Calculations on the reaction Si-O + HF → Si-F + H-O of one molecule with one Si-O bond in amorphous SiOCN network in which 11% of the atoms are hydrogen (simulation cell Si40O40N18C10H14) (at one 1.62 Å bond picked as typical, with the attacked Si bonded to 3 O and 1 N, and the leaving O to 2 Si at an angle of 120° to the bond, before the molecule comes) with r²SCAN+rVV10 (remark: the glass is a bond-switching model) yield a Bader atomic charge Q of the attacked silicon centre of 3.21 e and a net atomic charge of the leaving O from Bader analysis of -1.64 e.

With HSE06, we obtain for Sr-substituted m-phase ZrO2 (P21/c) with a Sr cation fraction of 9.38% and a compensating O-vacancy fraction of 4.69% (no applied stress, one SQS realization with cell contents Zr29Sr3O61) a mean static dielectric constant at fixed strain of 19.6, a smallest principal component of the clamped static dielectric tensor of 17.1, an intermediate principal static κ at fixed strain of 20.2 and a largest eigenvalue of the static dielectric tensor at fixed strain of 21.5.

With RPBE on r²SCAN+rVV10 geometries, we obtain for single Al atom on freestanding 1H-WSe2 monolayer with one Se vacancy in the top Se layer (remark: the same calculation in r2SCAN+rVV10 missed its lab check) a depth of the deepest binding site below the free-atom energy (positive if bound) of 1.96 eV, an ETS (through-sheet penetration, free atom = 0) of 1.28 eV, an energy of the most strongly bound site measured from the adatom state on the pristine sheet of -1.58 eV and a ΔETS for passing through the sheet (ref. adatom on pristine sheet) of 1.66 eV.

With r²SCAN+rVV10, we obtain for the reaction CaBr* + F* → Ca vacancy + CaFBr(g) at a top Ca atom (originally bonded to 7 F) on CaF2(111) (1.52 nm² cell) (remark: not checked against measurements) an etch product desorption energy of 6.43 eV.